DFT results

Formula	Symmetry	System	Method	Result
ErZrCo2	P4/mmm, #123	-	DFT (PBEsol)	a 3.179 angstrom; unit-cell parameter c 6.503 angstrom; calculated density 9.510 g/cm³; mean nearest-neighbour distance 2.725 angstrom
FeMn3Pd3	P1, #1	-	DFT (PBEsol)	a 2.677 angstrom; b-axis length 4.551 angstrom; unit-cell parameter c 7.928 angstrom; calculated density 9.738 g/cm³; mean nearest-neighbour distance 2.534 angstrom
ordered In0.75Ga0.25Te	-	two-dimensional structure, uniaxial Δa/a0 = -1.5%, with a the shortest lattice vector	r2SCAN meta-GGA	a 4.206 angstrom; b-axis length 7.432 angstrom; mean nearest-neighbour distance 2.733 angstrom; thickness d from the bottommost to the topmost atom 5.554 angstrom; minimum distance from Ga to its nearest neighbors 2.635 angstrom; longest Ga–neighbour distance in the first coordination sphere 2.708 angstrom
AlSiO3	P-31m, #162	-	HSE06 hybrid DFT	a 4.708 angstrom; unit-cell parameter c 5.590 angstrom; calculated density 3.190 g/cm³; mean nearest-neighbour distance 1.706 angstrom; minimum distance from Si to its nearest neighbors 1.659 angstrom; longest Si–neighbour distance in the first coordination sphere 1.659 angstrom
ZrSnSe2S2	P-4, #81	-	r2SCAN meta-GGA	a 5.943 angstrom; unit-cell parameter c 10.65 angstrom; calculated density 3.813 g/cm³; mean nearest-neighbour distance 2.466 angstrom; minimum distance from Se to its nearest neighbors 2.543 angstrom; longest Se–neighbour distance in the first coordination sphere 2.551 angstrom
Ta2NbTe4	Pm, #6	-	r2SCAN meta-GGA	a 10.79 angstrom; b-axis length 3.645 angstrom; unit-cell parameter c 10.80 angstrom; calculated density 8.714 g/cm³; mean nearest-neighbour distance 2.806 angstrom; β (conventional cell) 120.0 degrees
Ba2MnNiAs2N	P1	spins up-up-down	DFT (PBEsol)	a 4.049 angstrom; b-axis length 6.037 angstrom; unit-cell parameter c 6.684 angstrom; calculated density 6.454 g/cm³; mean nearest-neighbour distance 2.240 angstrom
Cr2Hf2C3	R3m, #160	+1% equibiaxial strain in (10-10)	r2SCAN meta-GGA	a 3.160 angstrom; unit-cell parameter c 27.87 angstrom; calculated density 10.18 g/cm³; mean nearest-neighbour distance 2.090 angstrom; minimum distance from C to its nearest neighbors 1.897 angstrom; longest C–neighbour distance in the first coordination sphere 2.319 angstrom